Simulation summary

PtAg3 (space group Pm-3m), +1% uniaxial strain along [001]; DFT (r2SCAN); lowest optical phonon frequency at Γ (imaginary shown as negative): 109.0 cm^-1
CuPt-ordered GaInP2 (space group R3m); DFT (r2SCAN); average volume per atom: 23.0 Å^3/atom
rhombohedral H4La2Te (space group R-3m); MACE-MPA-0 (machine-learned potential); bulk modulus: 60 GPa
Bi4Se3O4 (space group Amm2); HLE16; relative permittivity εr (electronic contribution, averaged over directions): 9.676; isotropically averaged refractive index n(λ → ∞): 3.111
WGe2 (space group I4/mmm), -2% biaxial strain in the (001) plane; DFT (LDA); electronic DOS in a window of about ±0.2 eV centered on the Fermi energy: 0.304 states/eV per atom; average Fermi velocity: 5.059 10⁵ m/s; E_strain: 17.59 meV/atom; mean in-plane stress σ∥ (positive = tensile): -9.708 GPa
triclinic CuLu3O6 (space group P-1); SevenNet-l3i5 (machine-learned potential); lowest optical phonon frequency at Γ (imaginary shown as negative): 88.90 cm^-1
rhombohedral PdPt2Se3Te3 (space group R3); DFT-PBEsol; heat of formation: -0.38 eV per atom
Cs2AgIrCl6 (space group P-3m1); M06-HF; calculated bandgap: 9.65 eV
tetragonal CdGa2O4 (space group P-42m); DFT (r2SCAN); heat of formation: -1.75 eV per atom; vs measured: CdGa2O4 (Fd-3m): formation enthalpy -1355 kJ/mol (298 K)
monoclinic Mg4NiRh (space group P2/m); DFT (r2SCAN); average volume per atom: 16.7 Å^3/atom
wurtzite TeZn (space group P63mc), (0001) plane strained biaxially by +2.4%; DFT (r2SCAN); length of lattice vector a: 4.416 Å; lattice constant c: 7.016 Å; D_calc: 5.407 g/cm³; mean nearest-neighbour (NN) spacing: 2.658 Å; shortest Zn–neighbor distance in the first coordination shell: 2.658 Å; longest Zn–neighbour distance in the first coordination sphere: 2.688 Å; vs measured: unstrained TeZn (F-43m): density 5.6 g/cm³; unstrained TeZn (hexagonal high-temperature form, P63mc): a = 4.31, c = 7.09 Å (high-temperature form, above 430 C)
BeZn3Te4 (space group I-42m), +2% biaxial strain in the (001) plane, other dimensions held; DFT (r2SCAN); E_strain: 7.547 meV/atom; mean in-plane stress σ∥ (positive = tensile): 2.142 GPa
AgIrS2 (space group R-3m); DFT-PBEsol (remark: doubtful: the gap is so narrow that the bands may be inverted); effective mass of electrons: 0.28 m_0
rhombohedral SbTeY2 (space group R-3m); DFT (r2SCAN); basal-plane ρλ: 18.20 10⁻¹⁶ Ω m²; ρ0λ along c: 21.13 10⁻¹⁶ Ω m²
Zr3TiIn2C2 (space group P3m1); DFT (r2SCAN); ρab (phonon-limited, 300 K): 10.92 μΩ-cm; e-ph resistivity at room temperature (I ∥ c): 68.67 μΩ-cm; mean free path of electrons at room temperature: 14.23 nm
monoclinic NiS4W (space group P2/c); DFT (r2SCAN) (remark: without LO-TO splitting); highest optical phonon frequency at Γ: 427 cm^-1
tetragonal Ni3Ti5 (space group P4/mmm); PET-OMat-S (machine-learned potential) (remark: without LO-TO splitting); highest optical phonon frequency at Γ: 291 cm^-1
FeB-type HfSi (space group Pnma), at 7.5 GPa; r²SCAN-L; electronic DOS in a window of about ±0.2 eV centered on the Fermi energy: 0.211 states/eV per atom
monoclinic BiCdK3MgO6 (space group C2), using the K3MgCoBiO6 cell parameters; hybrid DFT (HSE06); mean nearest-neighbour (NN) spacing: 2.242 Å; mean distance between the cadmium site and the 6 closest atoms: 2.302 Å
monoclinic Cu2HfS3 (space group C2/m); optB88-vdW (remark: doubtful: it includes the strain energy of another functional's geometry); heat of formation: -1.05 eV per atom
Cs2LiInCl6 (space group P-3m1); DFT (r2SCAN); heat of formation: -1.97 eV per atom
tetragonal STa (space group I41md); DFT (r2SCAN); average volume per atom: 15.3 Å^3/atom
orthorhombic Ag2Br3Cs (space group Immm); MS1; orientationally averaged effective hole mass (harmonic average): 0.892 m_0
ZrPb (space group Cmcm); DFT (LDA); electronic DOS in a window of about ±0.2 eV centered on the Fermi energy: 0.563 states/eV per atom